## La3Al3N2O6 (Cm, no. 8), neutral V_{Al} defect (3-fold site), 28-atom supercell, referenced to the pure elements
r²SCAN results
remark: doubtful: it includes the strain energy of another functional's geometry
ΔE_f: 8.74 eV

## Sr4HfZr3O12 (P4/m, no. 83)
LDA results
remark: doubtful: it includes the strain energy of another functional's geometry
formation enthalpy: -3.69 eV per atom

## CoNi4 (C2/m, no. 12)
PET-OMat-S (machine-learned potential) results
V/N: 10.8 A^3/atom

## BaLaGaO4 (P212121, no. 19), Cd_{Ga} defect, on 1 of 4 sublattice sites
LAK results
remark: doubtful: it includes the strain energy of another functional's geometry
substitution energy: 4.33 eV

## Ge2BiSb3Te8 (Cm), sheet, 2 layers
r2SCAN+rVV10 results
remark: doubtful
conduction band minimum below the vacuum level: 4.16 eV

## rock-salt ZrC(001) slab, film thickness 9.3 Å
MACE-MPA-0 (machine-learned potential) results
surface energy per unit area: 2.09 J/m2
measured: ZrC (Fm-3m): mean surface energy = 0.9 J/m²

## TiHfCN(11-20) slab (R3m, no. 160), film thickness 9.5 Å
PET-MAD-S 1.6 (machine-learned potential) results
surface energy per unit area: 3.50 J/m2

## GaAlAsBi(11-20) slab (R3m, no. 160), film thickness 6.3 Å
LDA results
work function: 4.87 eV

## TaWS2Se2 (P-6m2, no. 187)
PBE+D3(BJ) results
remark: doubtful
mean density of states in a window of roughly ±0.4 eV centred on E_F: 0.363 states/eV per atom

## Nb2CN (C2/m, no. 12)
r²SCAN results
mean density of states in a window of roughly ±0.2 eV centred on E_F: 0.343 states/eV per atom

## Ge2SiN4 (Cc), neutral N interstitial, 28-atom cell
HSE06@PBE results
calculated energy of the lowest unoccupied state relative to the highest occupied state: 1.501 eV
total magnetic moment per cell: 1 Bohr magnetons
largest atomic spin magnetic moment: 0.176 Bohr magnetons

## Ba3ZnP2S(110) slab (P4/mmm, no. 123), film thickness 6.6 Å
HSE06@PBE results
calculated minimum vertical band gap: 1.498 eV

## Ti5AlI2 (I4/mmm, no. 139)
PBE+D3(BJ) results
V/N: 21.1 A^3/atom

## Ga3PAsSb (P3m1), Si substituting for Ga (next to 1 As and 3 P), 1 in 12
GGA-PBE results
remark: doubtful
substitution energy: 1.21 eV

## Ga2TeSe, isolated sheet
GGA-PBE results
remark: doubtful
E_vac − E_VBM: 5.04 eV

## ScZnInO4 (R3m, no. 160), neutral Zn_{In} defect, 28-atom supercell, referenced to the pure elements
GGA-PBE results
remark: doubtful: it includes the strain energy of another functional's geometry
ΔE_f: 2.05 eV